- clean strained Si(001)-(2×1), ε<sub>∥</sub> = −3.0%, reaction BH3(g) → BH2* + H* (dissociative adsorption) at the two atoms of one dimer (bare Si and bare Si), lateral cell area of 2.22 nm²: RPBE//r2SCAN+rVV10 (remark: r2SCAN+rVV10 missed its lab check on barriers) activation barrier relative to the adsorbed state 0.08 eV, apparent barrier referenced to separated reactants -1.47 eV, activation energy of the reverse reaction 0.04 eV
- SiO<sub>2</sub>(101) surface (α-cristobalite) bearing 4.9 OH/nm² as single silanols, reaction O-H* + Cu(dmap)2 → O-Cu(dmap)* + Hdmap (first ligand exchange; dmap = 1-dimethylamino-2-propoxo), lateral cell area of 1.63 nm²: HSE06-D3(BJ)//r2SCAN+rVV10 (remark: r2SCAN+rVV10 missed its lab check on barriers) activation barrier relative to the adsorbed state 0.10 eV, apparent barrier referenced to separated reactants -1.87 eV, reverse barrier height with respect to the products in their adsorbed state 0.04 eV, overall energy barrier including desorption (largest rise from any state to a later one) 1.48 eV
- otherwise clean GaN(10-10), reaction C2H5* + H* → C2H6(g) (recombinative desorption) at two bonded surface atoms (Ga-C2H5 and N-H), 1.32 nm² cell: rev-vdW-DF2//r2SCAN+rVV10 (remark: r2SCAN+rVV10 missed its lab check on barriers) E<sub>act</sub> 2.33 eV, reverse barrier height with respect to the products in their adsorbed state 1.07 eV
- clean Ru(0001) surface, reaction C4H7O* + H2 → butanal + H* at a full inhibitor layer of butanal (bound by butanal → C4H7O* + ½ H2; 3.8 per nm²), slab cell with a surface area of 1.57 nm²: optB88-vdW//r2SCAN+rVV10 (remark: r2SCAN+rVV10 missed its lab check on layers' densities and losses; includes a rearrangement of the surface; the adsorbed molecule has a nearly broken bond) activation energy from the adsorbed state 0.06 eV
- Mo(110) + (2×1)-O(3-fold hollow) at θ = 1/2, reaction BuSH → SBu* + H* (by S-H scission, on the surface's metal atoms; BuSH = butanethiol), slab cell with a surface area of 1.12 nm²: RPBE//r2SCAN+rVV10 (remark: r2SCAN+rVV10 missed its lab check on barriers) activation energy from the adsorbed state 0.43 eV, transition-state energy referenced to the reactants at infinite separation 0.46 eV
- diamond (111) (H-terminated apart from the reacting site), reaction C2H2(g) → C2H2* (addition to dangling bonds; one C atom bonds to each site) at two neighbouring top atoms (bare C and bare C), lateral cell area of 0.88 nm²: ωB97M-V//r2SCAN+rVV10 (remark: r2SCAN+rVV10 missed its lab check on barriers; a spin crossing wasn't calculated; its electronic state is in doubt) activation barrier relative to the adsorbed state 0.11 eV, activation energy of the reverse reaction 4.66 eV, max(E<sub>j</sub> − E<sub>i</sub>) over all states i and later states j of the reaction path 0.11 eV
- clean W(110) surface, reaction OctPO3H2 → C8H18O3P* + H* (by C-H scission; OctPO3H2 = octylphosphonic acid), slab cell with a surface area of 1.48 nm²: rev-vdW-DF2//r2SCAN+rVV10 (remark: r2SCAN+rVV10 missed its lab check on barriers; crowded by its periodic images) activation energy from the adsorbed state 0.78 eV, transition-state energy referenced to the reactants at infinite separation -1.35 eV
- 2×1 (001) face of Si with hydrogen on the spectator sites and one dimer made up of the first atom and one Ga atom, reaction Cl* + H* → HCl(g) (recombinative desorption) at neighbouring atoms of two dimers in one row (Si-Cl and Si-H), Ga without H, 2.36 nm² supercell: HSE06-D3(BJ)//r2SCAN+rVV10 (remark: r2SCAN+rVV10 missed its lab check on barriers; a lower path may exist) E<sub>act</sub> 2.94 eV, reverse barrier height with respect to the products in their adsorbed state 0.15 eV, overall energy barrier including desorption (largest rise from any state to a later one) 3.09 eV
- amorphous TiO<sub>2</sub> with 4.1 OH per 100 Å² of surface, reaction EtOH → OEt* + H* (by O-H scission; EtOH = ethanol), slab cell with a surface area of 1.46 nm²: optB88-vdW//r2SCAN+rVV10 (remark: r2SCAN+rVV10 missed its lab check on barriers; one patch of a glass that a learned potential made; the saddle may be that of another motion) activation energy from the adsorbed state 0.49 eV, transition-state energy referenced to the reactants at infinite separation -0.67 eV
- a-Si<sub>3</sub>N<sub>4</sub> surface at coverages of 4.3 nm⁻² for NH<sub>2</sub> and 4.3 nm⁻² for NH, etch step (*N)3Si(NH2) + HF(g) → (*N)2SiF(NH2) + *NH (HF breaking the Si-N back bond), Si center with Si-N distances of 1.72, 1.75, 1.77 and 1.77 Å before reaction, 1.77 Å bond cleaved, 1.16 nm² simulation cell: RPBE//r2SCAN+rVV10 (remark: r2SCAN+rVV10 missed its lab check on barriers; a higher saddle may lie on the way; its edge-sharing tetrahedra may be unusually reactive; one patch of a glass that a learned potential made; one site of one small amorphous model; the saddle covers only a later part of the step; the surface is metastable, as it has a lower form) activation barrier relative to the adsorbed reactants 2.00 eV, ΔE‡ measured from the separated reactants 1.35 eV
- bare C54-phase TiSi<sub>2</sub>(001), reaction HfI4 → HfI3* + I*, slab cell with a surface area of 1.57 nm²: RPBE//r2SCAN+rVV10 (remark: r2SCAN+rVV10 missed its lab check on barriers; other bonds change too; the saddle may be that of another motion; the slab has a lower form) activation energy from the adsorbed state 0.36 eV, transition-state energy referenced to the reactants at infinite separation -2.25 eV
- clean Pt(111) surface, reaction Si(nPr)(OMe)3 → Si(nPr)(OMe)2* + OMe* (Si(nPr)(OMe)3 = trimethoxy(propyl)silane), slab cell with a surface area of 1.07 nm²: optB88-vdW//r2SCAN+rVV10 (remark: r2SCAN+rVV10 missed its lab check on barriers; its electronic state is in doubt) activation energy from the adsorbed state 0.86 eV, transition-state energy referenced to the reactants at infinite separation -0.41 eV
- bare Si(001)-2×1 surface with one P atom buried just below the reaction site, reaction AsH3(g) → AsH2* + H* (dissociative adsorption) at the two atoms of one dimer (bare Si and bare Si), lateral cell area of 2.36 nm²: rev-vdW-DF2//r2SCAN+rVV10 (remark: r2SCAN+rVV10 missed its lab check on barriers; a lower path may exist; the adsorbed state is at another site) activation barrier relative to the adsorbed state 0.58 eV
- clean Si(001)-2×1, reaction Ge2H6(g) → Ge2H5* + H* (dissociative adsorption; Ge2H5 goes to the Ge atom and H to the Si atom) at neighbouring atoms of two dimers in one row (bare Si and bare Ge), 2.36 nm² cell: HSE06-D3(BJ)//r2SCAN+rVV10 (remark: r2SCAN+rVV10 missed its lab check on barriers) activation barrier relative to the adsorbed state 0.41 eV, apparent barrier referenced to separated reactants -0.48 eV, activation energy of the reverse reaction 1.74 eV, max(E<sub>j</sub> − E<sub>i</sub>) over all states i and later states j of the reaction path 0.41 eV
- vitreous HfAl<sub>2</sub>O<sub>5</sub>, reaction Hf-O + H2O → Hf-OH + H-O of one molecule with one Hf-O bond, at one 2.07 Å bond chosen for a low-lying TS, where the attacked Hf has 7 O neighbors and the leaving O has 2 Al and 1 Hf, at 103° and 104° to the bond: r2SCAN on r2SCAN+rVV10 geometries (remark: barely checked against measurements; a learned potential made the glass; other bonds change too; probably about 0.2 eV too low, to judge by coupled cluster on molecules; the search is unsure in glasses with a metal; the attacked bond doesn't fully break) E<sub>act</sub> with respect to the molecule's most favorable state next to the bond 0.41 eV
- AlN(10-10) surface with one terminal Al-F bond per top-layer Al and one terminal N-H bond per top-layer N, etch step *AlF + *NH + HCl(g) → *AlF-Cl + *NH-H (HCl splitting its H-Cl bond over AlF and NH), 0.93 nm² slab model: r2SCAN+rVV10 (remark: not checked against measurements) activation barrier relative to the adsorbed reactants 2.20 eV, ΔE‡ measured from the separated reactants 1.77 eV, reverse barrier height 0.20 eV
- bare InP(110), reaction Zn(CH3)2(g) → ZnCH3* + CH3* (dissociative adsorption; ZnCH3 goes to the P atom and CH3 to the In atom) at two top atoms that surface each other across a trough (bare In and bare P), lateral cell area of 1.47 nm²: r2SCAN+rVV10 (remark: this method missed its lab check on barriers) activation barrier relative to the adsorbed state 0.22 eV, apparent barrier referenced to separated reactants -0.77 eV, activation energy of the reverse reaction 0.14 eV, max(E<sub>j</sub> − E<sub>i</sub>) over all states i and later states j of the reaction path 0.22 eV
- hydroxylated bixbyite In<sub>2</sub>O<sub>3</sub>(111) surface with a bridging OH density of 3.4 nm⁻², reaction O-H* + SiMe3(NMe2) → O-SiMe3* + HNMe2 (first ligand exchange), lateral cell area of 1.78 nm²: RPBE//r2SCAN+rVV10 (remark: r2SCAN+rVV10 missed its lab check on barriers; a lower path may exist; the saddle may be that of another motion) activation barrier relative to the adsorbed state 1.07 eV, apparent barrier referenced to separated reactants 1.10 eV, reverse barrier height with respect to the products in their adsorbed state 0.91 eV, overall energy barrier including desorption (largest rise from any state to a later one) 1.10 eV
- amorphous Si<sub>2</sub>N<sub>2</sub>O (1.7 NH<sub>2</sub>/nm², 3.4 OH/nm², 3.4 NH/nm²), reaction N-H* + MoF6 → N-MoF5* + HF, slab cell with a surface area of 1.18 nm²: rev-vdW-DF2//r2SCAN+rVV10 (remark: r2SCAN+rVV10 missed its lab check on barriers; includes a surface proton's move; its edge-sharing tetrahedra may be unusually reactive; one patch of a glass that a learned potential made; the slab has a lower form) activation energy from the adsorbed state 1.08 eV
- clean strained Si(001)-(2×1), ε<sub>∥</sub> = +3.0%, reaction C (adatom) + Si (top layer) → C (top layer) + Si (adatom) (an adatom's exchange into the top layer), lateral cell area of 2.51 nm²: RPBE//r2SCAN+rVV10 (remark: not checked against measurements; a bare dimer is flat rather than buckled in some state; on this stretched face a flat dimer may be lower) E<sub>act</sub> 0.90 eV, activation energy of the reverse reaction 1.09 eV
- H-covered Ge(110), reaction Si3H8(g) + H* → SiH3* + Si2H6(g) (exchange with a surface group; the two bonds swap partners) at a surface Ge atom, 1.36 nm² cell: r2SCAN+rVV10 (remark: not checked against measurements; a lower path may exist) activation barrier relative to the adsorbed state 2.15 eV, apparent barrier referenced to separated reactants 1.81 eV, reverse barrier height with respect to the products in their adsorbed state 2.36 eV, overall energy barrier including desorption (largest rise from any state to a later one) 2.15 eV
- aminated monoclinic-phase HfO<sub>2</sub>(001) whose surface holds 3.8 bridging NH<sub>2</sub> and 3.8 bridging OH per nm², etch step *Hf + *OH + HF(g) + NH3(g) → *Hf-F + H2O(g) + NH3(g) (HF turning OH into H2O, with NH3 as the proton's relay), A = 1.06 nm² per surface cell: HSE06-D3(BJ)//r2SCAN+rVV10 (remark: not checked against measurements; the barrier may be largely the molecule's release from another site; the surface is metastable, as it has a lower form) activation barrier relative to the adsorbed state 0.65 eV, energy of the TS referenced to the separated reactants -1.10 eV
- amorphous InGaZnO<sub>4</sub> with 6.9 OH per 100 Å² of surface, reaction O-H* + MoO2Cl2 → O-MoOCl2(OH)*, slab cell with a surface area of 1.16 nm²: ωB97M-V//r2SCAN+rVV10 (remark: r2SCAN+rVV10 missed its lab check on barriers; a lower path may exist; one patch of a glass that a learned potential made; the adsorbed molecule has a nearly broken bond; the slab has a lower form) activation energy from the adsorbed state 0.91 eV
- a-WO<sub>3</sub> with 4.1 OH/nm² (W native oxide model), reaction C2H5O* + H* → EtOH at a full inhibitor layer of ethanol (bound by EtOH + OH* → C2H5O* + H2O; 3.4 per nm²), slab cell with a surface area of 1.46 nm²: optB88-vdW//r2SCAN+rVV10 (remark: r2SCAN+rVV10 missed its lab check on layers' densities and losses; may be too low, as electrons probably enter the slab's coarsely sampled conduction band; one patch of a glass that a learned potential made) ΔE‡ 0.25 eV, reaction energy to the adsorbed products 0.18 eV, ΔE<sub>rxn</sub> (separated products) 2.16 eV, desorption energy of the gaseous by-product 1.99 eV